Computed values

- ZnO, Cu incorporated on the Zn sublattice next to Mg incorporated on the Zn sublattice, charge 0, spin 1/2, about C1 symmetry, nucleus: Cu with 4 O at 1.89 to 2.04 Å, part of the defect and with the most spin: DD-PBE0 on HSE06 geometries (remark: transition-metal guests' couplings missed their lab check; much of the isotropic part may be the PAW potential's error; the orbital term is left out, and may be large) isotropic ⁶³Cu hyperfine coupling a -218 MHz